Computed values

1. ZrSi2N4 (space group P21/m): PBEsol mass density 3.899 g/cm³, mean NN distance 1.783 Å, length of lattice vector a 7.914 Å, lattice constant b 3.052 Å, unit cell dimension c 7.929 Å, conventional-cell β 115.2 deg